Computed values

* Ba2TiPbO6 (Amm2, no. 38), under biaxial strain of +3% in the (001) plane: LDA+U calculated band gap 0.37 eV